Calculated properties

[r²SCAN+rVV10] WMo2ReS8, sheet, +1% uniaxial strain along a shortest lattice vector: N(E) within ~0.2 eV of EF = 0.249 states/eV per atom
[DFT (PBEsol)] Cu2CdPbTe4 (I-42m, no. 121): N(E) within ~0.2 eV of EF = 0.262 states/eV per atom
[optB86b-vdW] Cu2SnTe3 (Imm2, no. 44), at 2 GPa: N(E) within ~0.2 eV of EF = 0.122 states/eV per atom
[AM05] A15 tantalum metal: N(E) within ~0.2 eV of EF = 0.970 states/eV per atom
[DFT (PBEsol)] VSi (P213, no. 198): N(E) within ~0.2 eV of EF = 0.494 states/eV per atom, Hill-averaged shear modulus GH = 91.43 GPa, Hill-averaged Young's modulus = 236.7 GPa, elastic modulus C11 = 330.1 GPa, elastic modulus C12 = 122.9 GPa, elastic modulus C44 = 84.11 GPa
[r²SCAN+rVV10] YPd2Mg3 (P6/mmm), on the lattice of YNi2Mg3: N(E) within ~0.2 eV of EF = 0.539 states/eV per atom
[r²SCAN+SOC] Sr5Ag (P4/mmm, no. 123), +1% biaxial strain parallel to (100): N(E) within ~0.2 eV of EF = 1.100 states/eV per atom
[DFT (LDA)] HfTa (Pm-3m), -2.25% biaxial strain in the (001) plane, other dimensions held: N(E) within ~0.2 eV of EF = 1.630 states/eV per atom, average vF = 4.872 10⁵ m/s, E_strain = 20.77 meV per atom, half-trace of the in-plane stress tensor (compression negative) = -8.524 GPa